Simulation summary

RPBE predicts that titanium platinum silicide (Ti3PtSi4) (Pm) (uniaxial strain ∥ [001]: -1.5%) has a density of states within about 0.2 eV of the Fermi energy of 0.627 states/eV per atom.